Within HSE06, ZnInGaSe₄ [I4̄] is found to have a theoretical minimum vertical gap between the valence and conduction bands of 2.25 eV.